First-principles data

Formula	Space group	Method	Electronic band gap at the r2SCAN level without SOC [eV]
C9H11O3N	P1	r²SCAN	3.81
ScPSe4	P-1	r²SCAN	1.21
Na$_{6}$CaBr$_{8}$	Fm$\bar{3}$m, no. 225	r²SCAN	5.20
C$_{6}$H$_{12}$O$_{4}$	P2/c, no. 13	r²SCAN	5.08